Simulation summary

Compound  Space group  Theory  B0 [GPa]
tetragonal Al6P5As  P-4m2  GFN1-xTB (tight binding)  69
rhombohedral Mg2SeTe  R-3m  GGA-PBEsol  57
trigonal LiCaScF6  P3  HSE  89
NbPd2Al  P4/mmm  HSE  189